First-principles data

Calculations on Hf₄PtAg [P4/mmm, No. 123] with r²SCAN yield a ρ_calc of 14.14 g/cc, an E_hull (compound itself excluded from the hull) of 30 meV atom⁻¹, an E_coh per atom of 6.11 eV/atom and a DOS at the Fermi level of 0.55 per eV per atom.